DFT results

fcc actinium
functional: PET-MAD-S 1.6 (machine-learned potential)
atomic volume: 45 Å^3/atom

Cd8Se4TeS3 (space group R3m)
functional: PET-OMAD-S (machine-learned potential)
atomic volume: 28 Å^3/atom

ordered AlSb₀.₂₅As₀.₅P₀.₂₅ (space group P4̄2m, tetragonal)
functional: PET-OMat-S (machine-learned potential)
atomic volume: 24 Å^3/atom

ordered AlP₀.₅Sb₀.₅ (space group Cm, monoclinic)
functional: GGA-PBE
atomic volume: 25 Å^3/atom

HfZr₂S₆ (space group P3̄m1, trigonal)
functional: PET-MAD-S 1.6 (machine-learned potential)
atomic volume: 19 Å^3/atom

ordered GeTe₀.₅S₀.₅ (space group P4/mmm, tetragonal)
functional: GGA-PBE
atomic volume: 24 Å^3/atom

ordered CdHg₂SnTe₃.₅S₀.₅ (space group I4/mmm, tetragonal)
functional: SevenNet-l3i5 (machine-learned potential)
atomic volume: 29 Å^3/atom

MgZr₃Si₄ (space group Imm2, orthorhombic)
functional: WC
atomic volume: 18 Å^3/atom